At the HSE06+D3(BJ) level, V3S2 (I4/mmm) (remark: doubtful: it relaxed to a cell whose proportions differ from the given one's by over 8%) shows a density of electronic states g(E) within roughly 0.2 eV on either side of the Fermi level of 0.389 states/eV per atom, a Hill-averaged shear modulus GH of 112.8 GPa, an E_Hill of 267.6 GPa, a C11 of 417.4 GPa, a C12 of 104.4 GPa and a C13 of 48.04 GPa. According to mBEEF, Ga2SbSe (R-3m) has a density of electronic states g(E) within roughly 0.2 eV on either side of the Fermi level of 0.360 states/eV per atom and a Fermi-surface average of vF of 10.19 10⁵ m/s. At the r2SCAN+SOC level, IrAgCu2 (P4/mmm) (at 5 GPa) shows a density of electronic states g(E) within roughly 0.2 eV on either side of the Fermi level of 0.745 states/eV per atom and a Fermi-surface average of vF of 3.722 10⁵ m/s. At the PBEsol+SOC level, TaRhCo (P63/mmc) (+3% biaxial strain in the (0001) plane) shows a density of electronic states g(E) within roughly 0.2 eV on either side of the Fermi level of 0.987 states/eV per atom.